Computed values

compound; system; functional; remark; log10 of the uptake rate on Mo(110) over that on SiO2 (250 °C)
bare molybdenum(110) versus amorphous SiO2, OH coverage 4.1 nm⁻²; "initial uptake of MoO2Cl2 after the inhibitor hexamethyldisilazane (100 Pa; a full layer wherever it stays), precursor at 10 Pa"; transition-state theory on optB88-vdW//r²SCAN+rVV10 (no better than guessing on published processes); "r2SCAN+rVV10 missed its lab check on sticking probabilities; first steps on ideal surfaces, not a film's selectivity; one patch of a glass that a learned potential made; the reference surface relaxed to a lower form; the slab has a lower form; this approach missed its lab check on selectivity"; 12.0